First-principles data

## Rb3OI in P63/mmc, (11-20) surface, 15.4 Å film
MACE-MPA-0 (machine-learned potential) results
surface formation energy: 0.1 J m⁻²

## AsF₆K in R3̄m, (112̄0) face, film thickness 15.0 Å
WC results
surface formation energy: 0.1 J m⁻²

## CsVS2 in C2/c, (001) surface, 10.3 Å film
r2SCAN+SOC results
surface formation energy: 0.5 J m⁻²

## Al₂Ge₄Sr₃ in C2/m, (110) face, film thickness 15.8 Å
PBEsol results
surface formation energy: 0.8 J m⁻²

## Al₄As₂PSb in I4̄2m, (100) face, film thickness 5.7 Å
SG4 results
surface formation energy: 0.4 J m⁻²

## CaSrTe₄ in P4/nbm, (100) face, film thickness 6.8 Å
N12 results
surface formation energy: 0.3 J m⁻²

## CoGaGeRu in F4̄3m, (110) face, film thickness 4.2 Å
PBEsol results
surface formation energy: 1.6 J m⁻²

## WPt2Ni2 in C2/m, (100) surface, 9.0 Å film
SevenNet-0 (machine-learned potential) results
surface formation energy: 2.6 J m⁻²

## CoTi₂Zn in P4/mmm, (110) face, film thickness 6.3 Å
SOGGA results
remark: doubtful: it includes the strain energy of another functional's geometry
surface formation energy: 2.1 J m⁻²

## Mg₃Se₄Sn in I4̄2m, (100) face, film thickness 6.1 Å
r2SCAN+D3(BJ) results
surface formation energy: 0.8 J m⁻²

## MgZr2Ti in P4/mmm, (110) surface, 8.5 Å film
EAM (force field) results
surface formation energy: 1.4 J m⁻²

## Hg₅SeTe₄ in Cm, (010) face, film thickness 9.1 Å
r2SCAN results
remark: doubtful: the cells may differ in a second way, such as a distortion that only some of them made, so their differences needn't come from the stated change
surface formation energy: 0.1 J m⁻²

## Ca₂CuGe₂ in C2/m, (010) face, film thickness 6.5 Å
LDA results
remark: doubtful: it includes the strain energy of another functional's geometry
surface formation energy: 1.3 J m⁻²

## NbRhPt3 in Cmcm, (001) surface, 3.9 Å film
r2SCAN results
surface formation energy: 2.4 J m⁻²

## Co₂Ge₃O₈ in C2/m, (110) face, film thickness 14.7 Å
HSE12s results
remark: doubtful: it includes the strain energy of another functional's geometry
surface formation energy: 1.2 J m⁻²

## Mg₂Pd₃Zn in P4/mmm, (110) face, film thickness 8.4 Å
PBEsol results
surface formation energy: 1.4 J m⁻²